When InBPSb (R3m, no. 160) (biaxial ε∥ = +3%, (0001) plane) is calculated with DFT-PBEsol, the me* is 0.18 m0.
We ran DFT (LDA) on InScN2 (R3m, no. 160) and found that its me* is 0.21 m0.
When Cd2SSe (P-4m2) is calculated with DFT-PBE, the me* is 0.08 m0.
When BPSe4 (I-4, no. 82) is calculated with DFT-r2SCAN, the me* is 1.09 m0.
When 2H-SnS2 (+2% biaxial strain in (0001), no Poisson relaxation) is calculated with PBE+D3(BJ), the me* is 0.41 m0.
Experimentally, CdSe (wurtzite, P63mc) at ambient pressure has an electron mass of 0.13 m_e (300 K). We ran GLLB-SC on hexagonal CdSe (under 3 GPa) and found that its me* is 0.11 m0.
We ran DFT-PBEsol on HfSiC2 (P3m1, no. 156) (uniaxial strain ε = -2.4% along [1-100]) (remark: doubtful) and found that its me* is 0.37 m0.
As measured, unstrained C (diamond, Fd-3m) has an electron mass of 0.386 m_e (single crystal, conductivity, time-resolved cyclotron resonance). When C (Fd-3m) (+2% biaxial strain in the (001) plane, other dimensions held) is calculated with GLLB-SC, the me* is 0.39 m0.